compound  space group  case  functional  remark  result
gaseous WH2F2⁺  -  doublet, cation of: difluorodihydridotungsten  ωB97X-D3(BJ)  -  zero-point vibrational energy 0.504 eV; lowest harmonic vibrational wavenumber 180 cm^-1; highest harmonic vibrational frequency 2200 cm^-1
the reaction CH3C(CH2)CH3* → CH3C(CH2)CH2* + H* on Si-terminated tetragonal MoSi2(112)  -  -  optB88-vdW//rev-vdW-DF2  not checked against measurements  reaction energy with each species adsorbed separately -0.22 eV
V  Im-3m  (111) top surface, current in that plane and perpendicular to [10-1], single crystal with fully diffuse surfaces  r2SCAN + a Boltzmann size-effect model  not checked against measurements; the mean free path is too short for Boltzmann transport to be reliable  line resistivity at 295 K (5 nm CD, aspect ratio 1) 35.9 μΩ·cm; line resistivity at 295 K (10 nm CD, aspect ratio 1) 32.5 μΩ·cm; line resistivity at 295 K (20 nm CD, aspect ratio 1) 31.0 μΩ·cm
Hf0.75Zr0.25O2:Ba (3.12 cat%) in the monoclinic P21/c phase with compensating V_O on 1.56% of sites  -  zero pressure, one Hf23Zr8BaO63 SQS  r2SCAN+rVV10  -  CN_eff(O) 3.4; mean O bond length 2.130 Å
the gas-phase insertion ZnCl2 + SiCl2 → Zn(SiCl3)Cl  -  -  CCSD(T)//ωB97X-D3(BJ)  -  ΔHr(T = 298 K) -137.4 kJ/mol
a-InGaZnO4 model prepared by cooling at 270 K/ps  -  O atom (neighbours Ga at 1.86 Å (which has 4 O), Zn at 1.92 Å (4 O), In at 2.22 Å (4 O); 2.57 Å from the defect) at an O vacancy holding one H (charge 0; as H on metal; the missing O was bonded to 2 In and 2 Zn; nearest metals Zn at 1.7 Å, Zn at 1.7 Å, In at 2.7 Å, Ga at 3.0 Å and In at 3.2 Å)  LAK on r2SCAN geometries  not checked against measurements; a learned potential made the glass; the structure isn't a minimum in HSE06; it may ionize in a larger cell; this form is never the stable one in HSE06  ¹⁷O Fermi contact term -59.5 MHz; ¹⁷O HFC tensor principal value of least magnitude -47.0 MHz; oxygen-17 principal hyperfine parameter A of intermediate magnitude -47.3 MHz; principal value of A(¹⁷O) with the largest magnitude -84.2 MHz
elementary step CH3CHO* → CH3CO* + H* at the Ni/Si-terminated (111) surface of NiSi  -  -  optB88-vdW//rev-vdW-DF2  the same calculation in rev-vdW-DF2 missed its lab check  ETS − EIS, with the adsorbed reactant as initial state 0.79 eV; apparent activation barrier, referenced to the gas-phase reactant -1.28 eV
the gas-phase dissociation Si(NMe2)2 → Si(NMe2) + NMe2  -  -  PBE0-D3(BJ)//ωB97X-D3(BJ)  not checked against measurements  bond dissociation energy D_0 3.37 eV
N3≡Ga• dangling bond near the SiO2/GaN polar-face interfaces  -  0.7 Å into the GaN from interface 1, the Ga face, (0001), of GaN against SiO2, total charge 0, reaction: Ga-H + HF → Ga-F + H2  r2SCAN+rVV10  one path at one site in one model; the H2 is bound to the site; an end point may not be fully relaxed; the path dips below its end; not checked against measurements  EFS relative to isolated neutral passivated site + HF(g) -1.04 eV
gas-phase reaction SiCl3OCH(CH2N(CH3)2)(CH3) → CH3N(CH3)CH2C(CH3)O + SiHCl3  -  -  transition-state theory on CCSD(T)//PBE0-D3(BJ) with Lindemann falloff  the same calculation in ωB97M-V missed its lab check on main-group rates  log10 of the rate coefficient in s⁻¹ at 300 °C with N2 as bath gas at 100 Pa -11.1
α-alumina  R-3c, No. 167  Rh_i, spin state with total moment 1 μB for defect charge +2 and 2 μB for defect charge +1  DD-r2SCAN  -  offset ΔQ of the potential energy curve minima for charge states +2 and +1 1.49 amu^½ Å; largest atom displacement on changing charge state, +2/+1 0.14 Å
the gas-phase dissociative electron attachment e⁻ + WSF2 → WSF + F⁻  -  -  r2SCAN-D4//ωB97X-D3(BJ)  not checked against measurements  thermochemical threshold Eth(0 K) 2.83 eV
amorphous In-Ga-Zn-O (In:Ga:Zn = 2:1:1)  -  O atom (bonded to 1 In and 1 Ga; to 1 In and 2 Ga without the defect; 1.69 Å from the defect) at an O vacancy holding two H (charge +2; as one H on metal and a hydroxyl; the missing O was bonded to 2 Ga and 1 Zn; nearest metals Ga at 1.8 Å, Ga at 1.9 Å, Zn at 2.1 Å, Ga at 2.5 Å and Ga at 3.7 Å)  HSE06 on r2SCAN geometries  such values missed their lab check; a learned potential made the glass  oxygen-17 quadrupolar coupling C_Q -4.92 MHz
gas-phase dissociative electron attachment e⁻ + GeCl4(NMe3) → GeCl3(NMe3)⁻ (as loosely held pieces) + Cl  -  -  r2SCAN-D4//ωB97X-D3(BJ)  not checked against measurements  thermochemical threshold Eth(0 K) 0.01 eV
MeOH adsorbed on bare β-Mo2N(001)  -  intact molecule, surface coverage 0.69 nm^-2  rev-vdW-DF2  the same calculation in r2SCAN+rVV10 missed its lab check; the surface is metastable, as it has a lower form  adsorbate binding energy Eb (more negative = stronger binding) -0.95 eV
SiH⁺ formation from gas-phase SiHCl (e⁻ + SiHCl → SiH⁺ + Cl + 2e⁻)  -  -  PBE0-D3(BJ)//ωB97X-D3(BJ)  not checked against measurements  thermochemical threshold Eth(0 K) 12.46 eV